DFT results

At the r2SCAN+U shifted to the HSE06 gap level, monoclinic MgCoP2O7 (magnesium cobalt pyrophosphate) (space group C2, monoclinic) shows a refractive index at 19° from [001] at a wavelength of 589 nm of 1.68, a n_b(589 nm) of 1.69 and a RI at 589 nm (vibration direction 32° from a) of 1.69.
According to r2SCAN shifted to the HSE06 gap with spin–orbit coupling, tetragonal K2AtF (space group P4/nmm, tetragonal) has a refractive index perpendicular to the c axis at 589 nm of 1.79 and a refractive index along the c axis at 589 nm of 1.76.
According to r2SCAN+rVV10 shifted to the HSE06 gap, orthorhombic CuPr2RbS4 (space group Cmcm, orthorhombic) has a refractive index for 589 nm light polarised parallel to the a-axis of 2.58, a n_b(589 nm) of 2.46 and a refractive index along the c axis at 589 nm of 2.68.
According to r2SCAN+U+rVV10 shifted to the HSE06 gap, triclinic C7H14MnO12 (space group P-1, triclinic) has a RI at 589 nm (vibration direction 29° from a) of 1.48, a refractive index at 40° from [001] at a wavelength of 589 nm of 1.71 and a n (λ = 589 nm, E at 13° to b) of 1.90.
According to r2SCAN shifted to the HSE06 gap with spin–orbit coupling, rhombohedral PaHTeSe (space group R3m, rhombohedral) has a refractive index perpendicular to the c axis at 589 nm of 4.83 and a refractive index along the c axis at 589 nm of 3.81.
According to r2SCAN shifted to the HSE06 gap, tetragonal GdTaO4 (gadolinium tantalate) (space group I41/a, tetragonal) has a refractive index perpendicular to the c axis at 589 nm of 2.09 and a refractive index along the c axis at 589 nm of 2.03.
According to r2SCAN+rVV10 shifted to the HSE06 gap, Cs4Ru2OCl10 (space group Pbca) has a refractive index for 589 nm light polarised parallel to the a-axis of 3.07, a n_b(589 nm) of 3.47 and a refractive index along the c axis at 589 nm of 1.89.
According to r2SCAN+U shifted to the HSE06 gap, Li2MnSiO4 (space group Pnma) has a refractive index for 589 nm light polarised parallel to the a-axis of 1.68, a n_b(589 nm) of 1.69 and a refractive index along the c axis at 589 nm of 1.70.
At the r2SCAN+rVV10 shifted to the HSE06 gap level, monoclinic NpTl2GeS4 (space group P2/m, monoclinic) shows a n_b(589 nm) of 3.41, a refractive index at 589 nm for light polarized nearly perpendicular to the ab plane of 3.41 and a RI at 589 nm (vibration direction 6° from a) of 3.47.
According to r2SCAN+U shifted to the HSE06 gap, monoclinic Fe5Na3O9 (space group C2/c, monoclinic) has a n_b(589 nm) of 1.99, a refractive index at 43° from [001] at a wavelength of 589 nm of 2.02 and a RI at 589 nm (vibration direction 44° from a) of 2.05.
At the r2SCAN+U shifted to the HSE06 gap level, FeSO4·2H2O (space group Pccn) shows a refractive index for 589 nm light polarised parallel to the a-axis of 1.62, a n_b(589 nm) of 1.63 and a refractive index along the c axis at 589 nm of 1.65.
According to r2SCAN+rVV10 shifted to the HSE06 gap, C4H7N7O4 (space group P-1) has a refractive index at 24° from [001] at a wavelength of 589 nm of 1.60, a RI at 589 nm (vibration direction 44° from a) of 1.92 and a n (λ = 589 nm, E at 48° to b) of 2.04.
According to r2SCAN+rVV10 shifted to the HSE06 gap, monoclinic TmRbSiSe4 (space group P21/m, monoclinic) has a refractive index at 32° from [001] at a wavelength of 589 nm of 2.35, a n_b(589 nm) of 2.43 and a RI at 589 nm (vibration direction 13° from a) of 2.49.
According to r2SCAN+U shifted to the HSE06 gap, monoclinic VZrO4 (space group P21/c, monoclinic) has a RI at 589 nm (vibration direction 33° from a) of 2.39, a n_b(589 nm) of 2.51 and a refractive index at 11° from [001] at a wavelength of 589 nm of 2.52.
According to r2SCAN+rVV10 shifted to the HSE06 gap, trigonal InScPbCl6 (space group P312, trigonal) has a refractive index perpendicular to the c axis at 589 nm of 2.02 and a refractive index along the c axis at 589 nm of 1.96.
At the r2SCAN+U+rVV10 shifted to the HSE06 gap level, TlAgMnI4 (space group I-4) shows a refractive index perpendicular to the c axis at 589 nm of 2.32 and a refractive index along the c axis at 589 nm of 2.16.
At the r2SCAN+rVV10 shifted to the HSE06 gap level, monoclinic NpYLi2Te4 (space group P2/m, monoclinic) shows a refractive index (589 nm, nearly ⊥ bc plane) of 2.94, a n_b(589 nm) of 3.17 and a refractive index at 5° from [001] at a wavelength of 589 nm of 3.29.
At the r2SCAN+U+rVV10 shifted to the HSE06 gap level, monoclinic TiCaRbCl6 (space group C2/c, monoclinic) shows a refractive index at 24° from [001] at a wavelength of 589 nm of 1.68, a RI at 589 nm (vibration direction 24° from a) of 1.70 and a n_b(589 nm) of 1.71.
At the r2SCAN+rVV10 shifted to the HSE06 gap level, monoclinic C4N5S3Cl3 (space group P21/m, monoclinic) shows a n_b(589 nm) of 1.87, a RI at 589 nm (vibration direction 27° from a) of 2.29 and a refractive index at 49° from [001] at a wavelength of 589 nm of 3.00.
At the r2SCAN shifted to the HSE06 gap level, monoclinic TcCa2Na3O6 (space group C2/m, monoclinic) shows a RI at 589 nm (vibration direction 36° from a) of 0.93, a refractive index at 46° from [001] at a wavelength of 589 nm of 0.93 and a n (λ = 589 nm, E at 28° to b) of 1.76.
According to r2SCAN shifted to the HSE06 gap, monoclinic ThLi2GeSe4 (space group P2/m, monoclinic) has a refractive index (589 nm, nearly ⊥ bc plane) of 3.00, a n_b(589 nm) of 3.34 and a refractive index at 6° from [001] at a wavelength of 589 nm of 3.38.
At the r2SCAN shifted to the HSE06 gap level, Nd3NS3 (space group Pnma) shows a refractive index for 589 nm light polarised parallel to the a-axis of 2.74, a n_b(589 nm) of 2.74 and a refractive index along the c axis at 589 nm of 2.73.
At the r2SCAN+U shifted to the HSE06 gap level, LiNiPaO4 (space group Imma) shows a refractive index for 589 nm light polarised parallel to the a-axis of 1.87, a n_b(589 nm) of 2.03 and a refractive index along the c axis at 589 nm of 2.03.
According to r2SCAN+rVV10 shifted to the HSE06 gap, monoclinic Tl2Rb3Br5 (space group C2/m, monoclinic) has a refractive index at 41° from [001] at a wavelength of 589 nm of 1.87, a RI at 589 nm (vibration direction 11° from a) of 1.88 and a n_b(589 nm) of 1.89.
According to r2SCAN shifted to the HSE06 gap, AgAuF3 (space group P21/c) has a n_b(589 nm) of 2.40, a refractive index for 589 nm light polarised parallel to the a-axis of 2.80 and a refractive index n for 589 nm light polarised normal to (001) of 2.98.
At the r2SCAN shifted to the HSE06 gap level, CaP2S6 (space group C2/c) shows a RI at 589 nm (vibration direction 25° from a) of 2.39, a n_b(589 nm) of 2.43 and a refractive index at 11° from [001] at a wavelength of 589 nm of 2.52.
According to r2SCAN+rVV10 shifted to the HSE06 gap, triclinic C30H34 (space group P-1, triclinic) has a RI at 589 nm (vibration direction 34° from a) of 1.59, a refractive index at 29° from [001] at a wavelength of 589 nm of 2.01 and a n (λ = 589 nm, E at 21° to b) of 2.39.
According to r2SCAN+rVV10 shifted to the HSE06 gap, RbAgPaTe3 (space group P21/m) has a RI at 589 nm (vibration direction 29° from a) of 2.62, a n (λ = 589 nm, E at 9° to b) of 2.90 and a refractive index at 48° from [001] at a wavelength of 589 nm of 2.99.
According to r2SCAN+rVV10 shifted to the HSE06 gap, trigonal SnDyCsI6 (space group P312, trigonal) has a refractive index perpendicular to the c axis at 589 nm of 2.22 and a refractive index along the c axis at 589 nm of 2.13.
At the r2SCAN+U+rVV10 shifted to the HSE06 gap level, Mn2GeI6 (space group P-31m) shows a refractive index perpendicular to the c axis at 589 nm of 2.59 and a refractive index along the c axis at 589 nm of 2.47.
According to r2SCAN shifted to the HSE06 gap, hexagonal MoMnN2 (space group P63/mmc, hexagonal) has a refractive index perpendicular to the c axis at 589 nm of 5.02 and a refractive index along the c axis at 589 nm of 4.13.
According to r2SCAN+rVV10 shifted to the HSE06 gap, monoclinic C2H6TeI2 (dimethyltellurium diiodide) (space group C2/c, monoclinic) has a n_b(589 nm) of 1.93, a RI at 589 nm (vibration direction 40° from a) of 1.95 and a refractive index at 46° from [001] at a wavelength of 589 nm of 4.29.